When a Ga atom (bonded to 4 O; 2.82 Å from the defect) at interstitial H (charge -1; as H on metal; nearest metals Ga at 1.6 Å, Ga at 2.5 Å, Zn at 2.7 Å, Ga at 2.8 Å and Zn at 3.0 Å) in amorphous Ga-Zn-O with Ga:Zn = 1:1 is calculated with r2SCAN (remark: not checked against measurements; a learned potential made the glass; usually not the lowest form at this charge; includes a lasting rearrangement of the glass; without the cell's charged background, about 0.2 eV higher per unit of positive charge; with the core hole its sign may differ), the initial-state Ga 1s core-level binding energy shift relative to the Ga average in the defect-free film is 0.25 eV and the Ga 1s BE shift (initial state only, same atom, defective minus pristine) is -0.16 eV.
When Si-C bond cleavage of the SiF$_3$-CH$_2$F cluster by F⁻ in aqueous solution (pristine or plasma-exposed low-k film model) (3 additional explicit water molecules, 1 M etchant, associative mechanism) is calculated with r²SCAN-D4/SMD//B3LYP-D4 (remark: this method missed its lab check; no saddle was found, so a constrained structure stands in for it), the ΔG of TS1 for Si-F bond formation at 25 °C with respect to the separate reactants is 27.4 kJ/mol.
We ran PBEsol ΔSCF on r²SCAN+rVV10 geometries on a C atom (in a molecule with no bond to the surface; bonded to H and 2 C; one of 5 alike) of intact adsorbed aniline on a-Si$_3$N$_4$ surface at coverages of 4.3 nm⁻² for NH$_2$ and 4.3 nm⁻² for NH (surface coverage 0.86 nm⁻²) (remark: not checked against measurements; one small patch, and a learned potential made the glass; the surface is metastable, as it has a lower form) and found that its C 1s XPS chemical shift vs. C bonded to H and 2 C in gaseous aniline, mean of 5 such atoms is -1.35 eV.
We ran LDA on r²SCAN+rVV10 geometries on an unsupported slab model of β-Ga$_2$O$_3$(100) built from 6 cation layers of the C2/m crystal (indexed on a 12.2 × 3.0 × 5.8 Å cell, 2×1 cell, bare, doped with 1 Sn for Ga and 1 N for O per 35 Å² cell, dopants in the middle layers) (remark: not checked against measurements) and found that its solution energy (taking up rutile SnO2 and NH3 and giving off β-Ga2O3 and H2O) is 1.784 eV per Sn and its vacuum-level step change abs(ΔE$_{vac}$(doped) − ΔE$_{vac}$(undoped)) is 0.16 eV.
We ran RPBE//rev-vdW-DF2 on the reaction SiH$_3$Cl* → SiH$_2$Cl* + H* on Ni/Si-terminated NiSi(111) with 1.9 dmap (1-dimethylamino-2-propoxide) per nm² preadsorbed (1.54 nm² cell, dmap: 1-dimethylamino-2-propoxide) (remark: the layer has a lower arrangement that the search missed; it binds differently on the clean surface; the clean surface's cell may differ in width; the clean surface's value is doubtful) and found that its ΔΔE_TS (covered − clean, each vs. gas phase) is 0.13 eV.
When the reaction Ge-H* + WF6 → Ge-F* + WHF5 (ligand's swap with surface hydrogen) on Ge(100)-(2×1) with H-Ge-Ge-H surface dimers (lateral cell area of 1.28 nm²) is calculated with transition-state theory on r²SCAN+rVV10 (remark: not checked against measurements; a higher saddle may lie on the way; the products lie above the transition state), the log10 k$_{ads}$→TS (k in s⁻¹) at 300 °C is 2.8 and the log10 k$_{ads}$→TS (k in s⁻¹) at 400 °C is 4.1.
When Mo migration by the vacancy mechanism in HfC [Fm-3m] (on Hf's site, paired with a vacancy of Hf) is calculated with PBEsol on r²SCAN geometries (remark: the same calculation in r2SCAN missed its lab check; a lower path may be missing), the extrinsic diffusion activation energy (fixed vacancy concentration) is 5.10 eV.
When a Ga atom (with a share of the trapped electrons; neighbours O at 1.86, 1.97 and 1.97 Å; nearest metal Ga at 2.62 Å; 1.56 Å from the defect) at an O vacancy (charge 0; the missing O was bonded to 3 Ga; nearest metals Ga at 1.6 Å, Ga at 1.7 Å, Ga at 1.8 Å, Ga at 3.2 Å and Ga at 3.4 Å) in a-Ga$_2$O$_3$ is calculated with r2SCAN (remark: such values missed their lab check; a learned potential made the glass), the quadrupole interaction constant C_Q of the ⁷¹Ga nucleus is -21.9 MHz and the EFG asymmetry parameter η is 0.65.
When ruthenium incorporated on the indium sublattice (Ru$_{In}$) in cubic ordered In$_{0.25}$Al$_{0.75}$P [#215] (atomically ordered alloy) is calculated with r2SCAN (remark: the spin is unsure), the μ_Ru in the PAW sphere at defect charge state q = -2 is 1.59 Bohr magnetons.
When one impact of a neutral 50 eV Ar atom on F-Si(100)(2×1) with one Si-F bond on each dimer atom (incident at 75° from the normal, on a line that passes 0.63 Å from F 1.5 Å above the top and 1.83 Å from F 1.5 Å above the top, slab at 0 K, at the moment of the greatest force on the projectile) is calculated with r2SCAN (remark: not checked against measurements; one trajectory, not a mean), the potential energy U, with U = 0 for the slab at rest and the projectile infinitely far away is 13.64 eV.
We ran r2SCAN on nitrogen incorporated on the oxygen sublattice (N$_{O}$) in rutile GeO$_2$ (spin magnetic moments of 0 and 1 μB in charge states +5 and +4, respectively, metastable in charge state +4) (remark: it has rearranged away from the named sites; the same atoms are lower as another defect; an unsure charge correction) and found that its offset ΔQ of the potential energy curve minima for charge states +5 and +4 is 2.24 amu^½ Å and its maximum atomic displacement between charge states +5 and +4 is 0.21 Å.
We ran r²SCAN+rVV10 on the reaction As-As + H2 → As-H + H-As of one molecule with one As-As bond in As$_2$Se$_3$ (amorphous) (minimum encountered when sampling such bonds) (remark: barely checked against measurements; a learned potential made the glass; probably about 0.2 eV too low, to judge by coupled cluster on molecules) and found that its ΔE‡ (relative to the separated gas molecule and glass) is 1.77 eV.
We ran RPBE//rev-vdW-DF2 on Ni(EtCp)2 adsorbed on Al/Ni-terminated NiAl(110) precovered with 21.9 Ni per nm² (lateral cell area: 1.64 nm²) (remark: the same calculation in rev-vdW-DF2 missed its lab check on clean surfaces; the program warned about an electronic state) and found that its ΔE$_{ads}$ (negative for stable adsorption) is -0.57 eV.
When the reaction Zn* + 2 F* + 2 Hacac(g) → Zn vacancy + Zn(acac)2(g) + 2 HF(g) at a top Zn atom (originally bonded to 5 F) on (101) facet of ZnF$_2$ (A = 1.32 nm² per surface cell) is calculated with r²SCAN+rVV10 (remark: this method missed its lab check on which materials etch), the overall reaction energy, normalised to the number of atoms removed is 2.62 eV.
When the Ti_Ir + H_i defect complex in cubic Ir [#225] (108-site supercell, pair separation 2.04 Å, 4 common host neighbors, H coordinated by 5 Ir) is calculated with RPBE on rescaled r²SCAN geometries (remark: not checked against measurements), the binding energy (positive for attraction) is 0.147 eV.
When a Ga atom (bonded to 4 O; 3.59 Å from the defect) at an O vacancy holding one H (charge +1; as H on metal; the missing O was bonded to 2 Ga and 1 Zn; nearest metals Zn at 1.7 Å, Ga at 1.8 Å, Ga at 3.1 Å, Ga at 3.3 Å and Ga at 3.3 Å) in amorphous Ga-Zn-O with Ga:Zn = 2:1 is calculated with r2SCAN (remark: such values missed their lab check; a learned potential made the glass), the quadrupole interaction constant C_Q of the ⁷¹Ga nucleus is -13.9 MHz and the EFG asymmetry parameter η is 0.73.
When layered hexagonal (held flat) BeO with Zn on 4.17% of the cation sites (stress-free, one quasi-random Be46Zn2O48 cell) is calculated with LDA (remark: not checked against measurements), the relative energy (wurtzite phase = 0) is 326.2 meV per formula unit.
We ran r²SCAN ΔSCF on r²SCAN+rVV10 geometries on an O atom (bonded to C and Ti; one of 2 alike) of intact adsorbed Ti(OiPr)4 on hydroxylated ($\bar{1}$11) surface of monoclinic HfO$_2$ with 2.3 terminal and 2.3 bridging OH groups per nm² (surface coverage 0.57 nm⁻²) (remark: its lab check passed, but had no case like this) and found that its O 1s BE (vs. E$_{vac}$ of the adsorbate-free surface, one-point calibration to experiment) is 536.01 eV, its O 1s relative binding energy (substrate line set to zero) is 0.80 eV, its initial-state term of ΔE$_B$(O 1s) relative to the substrate line is 0.35 eV and its final-state (screening) contribution to the O 1s binding energy shift from the substrate line is 0.45 eV.
When boron diffusing interstitially in cubic CoSi [#198] is calculated with r²SCAN+rVV10 on rescaled r²SCAN geometries (remark: not checked against measurements), the migration energy for three-dimensional diffusion excluding zero-point energy is 1.66 eV and the energy barrier to diffusion in 3D with zero-point vibrational energy from r2SCAN is 1.62 eV.
We ran CCSD(T)//ωB97X-D3(BJ) on the reaction of WOF$_4$ with SiHCl$_3$ to form WO(SiCl$_3$)F$_3$ and HF in the gas phase (remark: not checked against measurements) and found that its ΔH$_r$(T = 298 K) is 129.7 kJ/mol.
When an unsupported (010) film with a thickness of 0.62 nm, made of orthorhombic TiSi$_2$ [#70] (a the smallest lattice constant and c the largest, thickness 9 atomic layers, Si outermost on each face with the cut 0.72 Å above the next Ti layer, ordered one-sided adsorption of 4.9 H atoms per square nanometer on top) is calculated with r2SCAN (remark: this method missed its lab check on elements' work functions), the work function Φ averaged over both faces is 4.57 eV.
When Cl on S's site next to interstitial H in zinc-blende ZnS [F-43m] (charge 0, C2v symmetry, local vibrational mode: the 2nd highest of 4, a bend or wag of H across its bonds to Zn and Zn) is calculated with r2SCAN, the harmonic frequency shift on replacing the defect's hydrogen with deuterium is -248.2 cm⁻¹, the harmonic frequency ratio r = ω(H)/ω(D) for deuterium substitution of the defect's hydrogen is 1.392 and the ³⁵Cl→³⁷Cl isotope shift of the harmonic frequency at the defect's Cl is -0.5 cm⁻¹.
We ran rev-vdW-DF2 on SiH$_3$Cl* dissociation to SiH$_2$Cl* + H* on the (10$\bar{1}$2) face of Si-terminated TaSi$_2$ carrying 7.9 CH$_3$ per nm² (lateral cell area: 1.53 nm²) (remark: this method missed its lab check on clean surfaces' barriers; the layer has a lower arrangement that the search missed; the surface itself rearranges) and found that its ΔΔE_TS (covered − clean, each vs. gas phase) is 0.61 eV.
When the band of the Hf-Cl stretch of Cl bonded to Hf (2 modes per cell) at the reacting site after the step HfCl4 → HfCl3* + Cl* on adsorbate-free Pt(111) (A$_{cell}$ = 1.1 nm²) is calculated with PBEsol (remark: such values missed their lab check in r2SCAN+rVV10; the product may have lower forms), the harmonic freq. (intensity-weighted avg.) is 362 cm⁻¹.